Within transition-state theory on rev-vdW-DF2//r2SCAN+rVV10, the reaction SiH2I2(g) → SiH2I* + I* (dissociative adsorption; the two halves go to neighbouring atoms of two dimers in one row) at whichever two nearby dimer atoms give the lowest path (bare Si and bare Si) on clean Si(001)-2×1 (2.36 nm² cell) (remark: r2SCAN+rVV10 missed its lab check on barriers; a lower path may exist; a state with two lone dangling bonds may have a lower, spin-polarized form) is found to have a log₁₀ of the rate of crossing the barrier from the gas, per free site, in s⁻¹, at p = 1 Torr and T = 400 °C of 4.4, a log₁₀ of the rate of crossing the barrier from the gas, per free site, in s⁻¹, at p = 1 Torr and T = 600 °C of 3.5, a log₁₀ of the rate of crossing the barrier from the gas, per free site, in s⁻¹, at p = 1 Torr and T = 800 °C of 3.0, a log₁₀ of the rate of crossing the barrier from the gas, per free site, in s⁻¹, at p = 1 Torr and T = 1000 °C of 2.7, a log10 of the rate constant in s⁻¹ from the adsorbed state at 400 °C of 11.3 and a log10 of the rate constant in s⁻¹ from the adsorbed state at 600 °C of 11.5.

Within rev-vdW-DF2, SiHOC(CH3)(CHC(CH3)(O)) on Ru(10-15) (remark: a bond is so stretched that an adsorbate may be little more than its pieces; some starts fell apart, so it may be short-lived) is found to have a net atoms-in-molecules (AIM) charge of the adsorbate of -0.44 e, an adsorption-induced work function shift Δφ for a surface area of 1.35 nm² per adsorbate of -0.26 eV and a highest harmonic wavenumber of the adsorbate of 3030 cm⁻¹.

An O atom (bonded to 1 In, 1 Ga and 1 Zn; 3.18 Å from the defect) at an O vacancy holding two H (charge 0; as two H on metals; the missing O was bonded to 2 In and 1 Ga; nearest metals Ga at 1.9 Å, In at 2.3 Å, In at 2.3 Å, In at 3.5 Å and Zn at 4.0 Å) in low-density a-InGaZnO4 (ρ = 4.75 g/cm³) was studied in LAK on r2SCAN geometries (remark: such values missed their lab check; a learned potential made the glass; the sign means little, as η is near 1), where its C_Q (e²qQ/h) of ¹⁷O equals -3.89 MHz.

Within HSE06-D3(BJ)//r2SCAN+rVV10, the reaction Cl* + MoOCl4 → MoOCl5* (bound by one of its O in the place of that Cl) on monoclinic HfO2(-111) chlorinated to 2.3 Cl/nm² at terminal sites and 6.9 Cl/nm² at bridging sites (1.31 nm² supercell) (remark: r2SCAN+rVV10 missed its lab check on barriers; includes the strain of a crowded layer) is found to have a ΔE‡ (from the adsorbed state) of 0.92 eV and a transition-state energy referenced to the reactants at infinite separation of 0.08 eV.

The etch step *ZrBr + HBr(g) → *ZrBr-Br + H (on 1 O) (HBr splitting its H-Br bond; once the site has reacted with 1 HBr) on clean m-ZrO2(-111) (1.33 nm² surface cell) was studied in r2SCAN+rVV10 (remark: the saddle covers only a later part of the step), where its zero-point correction to the activation barrier (from an intermediate) equals 0.00 eV and its change in zero-point energy from the separated reactants to the transition state equals 0.02 eV.

Within DFT (r2SCAN), an O atom (bonded to 3 In and 1 Zn at 2.05 to 2.16 Å) in amorphous InGaZnO_x (In/Ga/Zn molar ratio 3/1/2) (no defects, quench #3) (remark: such values missed their lab check; a learned potential made the glass) is found to have a C_Q (e²qQ/h) of ¹⁷O of 2.48 MHz and an EFG asymmetry parameter η of 0.68.

Cu on Ga's site next to interstitial H in zinc-blende GaAs (F-43m) (in its lowest form at each charge) was studied in DD-r2SCAN, where its relaxation volume of the defect with charge -1, electron chemical potential at the VBM equals 5.0 Å^3, its relaxation volume in charge state -1 with the Fermi level at the conduction band minimum equals -13.2 Å^3, its sensitivity of the defect formation energy to biaxial tensile strain in the (001) plane, charge state -1, electron chemical potential at the VBM equals -27 meV/% and its first derivative of the defect formation energy with respect to tensile strain, [110] uniaxial stress, q = -1, Fermi level pinned at the top of the valence band equals -13 meV/%.

Within r2SCAN with half a core hole, an O atom (neighbours Ga at 1.89 Å (which has 4 O), Zn at 2.04 Å (4 O), In at 2.13 Å (6 O), In at 2.44 Å (6 O)) in amorphous InGaZnO_x (In/Ga/Zn molar ratio 5/1/6) (defect-free, melt-quenched sample 1, broadened by 1 eV, energy scale aligned to the experimental peak of ZnO) (remark: such values missed their lab check; a learned potential made the glass) is found to have an O K-edge absorption onset at a cross section of 0.25 Mb of 532.01 eV, a center of mass of the O K-edge XAS spectrum between 528 and 548 eV of 538.67 eV, a position of the 1st of 2 absorption peaks at the O K edge of 534.3 eV and an energy of the 2nd of 2 peaks in the O K-edge XANES of 537.2 eV.

The reaction Ru(EtCp)2 → C14H17Ru* + H* (by C-H scission; Ru(EtCp)2 = bis(ethylcyclopentadienyl)ruthenium) at a full inhibitor layer of diethyl sulfide (bound by Et2S → C4H9S* + ½ H2; 2.7 per nm²), less one molecule per cell, on Cu (111), bare (in-plane cell area 1.48 nm², pressure of the gas 10 Pa) was studied in transition-state theory on optB88-vdW//r2SCAN+rVV10 (remark: not checked against measurements; the inhibitors move aside, over an unknown barrier; with estimated vibrations), where its Arrhenius activation energy for reaction from the adsorbed state (250 °C) equals 1.43 eV, its base-10 logarithm of the unimolecular rate constant from the adsorbed state in s⁻¹ at 250 °C equals 0.0, its log kb (base 10, backward reaction, s⁻¹) at 250 °C equals 4.7 and its base-10 logarithm of the reactive sticking coefficient, 250 °C equals -7.9.

Within r2SCAN+rVV10, the etch step (*O)3Si(CH3) + HF(g) → (*O)3SiF + CH4(g) (HF replacing CH3) on amorphous SiO2 with 4.1 Si-CH3 per nm² (at a site where one Si atom starts bonded to O at 1.62, O at 1.64, O at 1.67, C at 1.85 Å, 1.45 nm² cell) (remark: not checked against measurements; one patch of a glass that a learned potential made; one site of one small amorphous model) is found to have an adsorption energy of the reactant in the initial state, negative when bound of -0.44 eV.

initially clean InP(110) after adsorption of 12.2 Cl atoms per nm² (1.47 nm² surface cell) was studied in RPBE//r2SCAN+rVV10 (remark: a rebuilt layer, which a real surface needn't reach; r2SCAN+rVV10 missed its lab check on level shifts), where its vacuum-level shift ΔE_vac from the unmodified surface, with the slab-interior potential as reference equals 1.53 eV.

A carbon-for-silicon substitution neighboring a nitrogen vacancy defect (CSi–VN) in beta-Si3N4 (net charge -2, electron spin 1/2, host N site with 3 bonds to Si averaging 1.74 Å, symmetry close to C1) was studied in DD-PBE0 on HSE06 geometries, where its net unpaired spin on all carbon atoms combined equals 0.70 electrons, its net unpaired spin on all nitrogen atoms combined equals 0.19 electrons and its net unpaired spin on all silicon atoms combined equals 0.11 electrons.

Within HISS, fluorine incorporated in place of oxygen in an amorphous oxide of In, Ga and Zn in the atomic ratio 2:1:2 (original O-site coordination: 1 Zn + 2 In at 1.97, 2.04 and 2.09 Å, respectively) (remark: a learned potential made the glass; not checked against measurements; one site in one model) is found to have a ΔE_rxn of O vacancy filling (½F2 reference, charge 0 → +1, EF = EC, negative when favored) of -5.01 eV and a ΔE_rxn of O vacancy filling (½F2 reference, charge +2 → +1, EF = EC, negative when favored) of -5.88 eV.

gaseous AsH2(iPr)⁺ (doublet, cation of: isopropylarsine) was studied in ωB97X-D3(BJ), where its vibrational zero-point energy equals 2.988 eV.

Within LAK on r2SCAN geometries, an O atom (of a hydroxyl; neighbours Ga at 1.95 Å (which has 3 O), Zn at 2.26 Å (4 O), In at 2.35 Å (5 O); H at 1.022 Å; 1.02 Å from the defect) at interstitial H (charge -1; as a hydroxyl; nearest metals Zn at 2.3 Å, Ga at 2.3 Å, Zn at 2.6 Å, Zn at 2.7 Å and In at 2.7 Å) in amorphous InGaZnO_x (In/Ga/Zn molar ratio 4/2/3) (remark: such values missed their lab check; a learned potential made the glass; metals trap two of the electrons, and in HSE06 such forms are almost never as stable as charge +1) is found to have a C_Q (e²qQ/h) of ¹⁷O of -2.81 MHz and an EFG asymmetry parameter η of 0.27.

Within a collision-limit estimate on ωB97M(2)//PBE0-D3(BJ), the gas-phase reaction Cu(hfac)(thf) → Cu(hfac) + THF (hfac: hexafluoroacetylacetonato, thf: tetrahydrofuran) (remark: not checked against measurements) is found to have a log10 of the upper-bound first-order rate constant (s⁻¹) in the high-pressure limit at 200 °C of 5.3, a log10 of the upper-bound first-order rate constant (s⁻¹) in the high-pressure limit at 300 °C of 7.5 and a log10 of the upper-bound first-order rate constant (s⁻¹) in the high-pressure limit at 400 °C of 9.1.